DFT results

Calculations on MgLa2YN (P4/mmm) with r²SCAN yield a unit-cell parameter a of 5.242 Å and a lattice constant c of 4.788 Å.
With r²SCAN, we obtain for Cd substituting for B in CsBC4N4 (C2/c) (1 in 4) a unit-cell parameter a of 10.55 Å, a b lattice parameter of 15.53 Å, a lattice constant c of 7.614 Å, a mean distance between the dopant and its 4 nearest neighbours of 2.162 Å and an atomic volume change ΔΩ/Ω_0 of 5.434 %.
With r2SCAN+D3(BJ), we obtain for TiPt3S3Se5 (Cm) a unit-cell parameter a of 23.03 Å, a b lattice parameter of 3.607 Å, a lattice constant c of 6.140 Å, a crystallographic density D_x of 7.519 g/cm^3, an average distance from each atom to its closest neighbor of 2.432 Å and a β (conventional cell) of 103.2 deg.
Calculations on a (100) film of Mg4CuZn (about 13 Å thick) with PBEsol yield a unit-cell parameter a of 5.127 Å, a b lattice parameter of 6.559 Å, an average distance from each atom to its closest neighbor of 2.669 Å and a thickness t measured between outermost atomic centres of 11.75 Å.